compound; theory; transition-state Si–I bond length for the bond being broken [Å]; modulus of the imaginary harmonic frequency of the transition structure on a rigid slab [1/cm]; transition-state net Bader charge of the adsorbate [e]; change in forward activation energy on including zero-point energy [eV]
splitting of adsorbed SiI2CH3 into adsorbed SiICH3 and one iodine adatom on the silicon-terminated (210) face of HfSi (axis lengths b < c < a); rev-vdW-DF2; 3.16; 93; -0.75; -0.01